{"compound": "orthorhombic AuIn4", "space_group": "Ccce, #68", "system": "(001) biaxial strain, ε = +1.5%", "method": "DFT-PBE", "cell parameter a [Å]": 6.523, "lattice parameter b [Å]": 12.57, "cell parameter along the c axis [Å]": 6.437, "calculated density [g/cm^3]": 8.255, "average nearest-neighbor distance ⟨dNN⟩ [Å]": 2.906, "min. Au–1NN distance [Å]": 2.906}